Simulation summary

clean (100) surface of TiN, reaction Mo(CO)6 → Mo(CO)5* + CO* at a full inhibitor layer of 1,3-dimethylimidazol-2-ylidene (bound by IMe → C5H7N2* + ½ H2; 3.4 per nm²), supercell area of 1.78 nm² / r²SCAN+rVV10 (remark: an unconfirmed saddle; its electronic state is in doubt) / Bader charge of the reacting Ti atom at the transition state 1.89 e / Bader charge of the reacting Mo atom at the transition state 1.35 e / Bader charge of the reacting C atom at the transition state 0.96 e